Crystal & Symmetry & Case & Theory & Cubic forces at classical thermal displacements percent of harmonic & Four phonon percent of heat carrying phonons scattering & Tunnelling percent of conductivity \\
\hline
RuRhBaO6 & P312 & temp. 300 K & r²SCAN & 17 & 7 & 6 \\
FeBiBa2O6 & Fm-3m & temp. 300 K & r²SCAN+U & 18 & 10 & 8 \\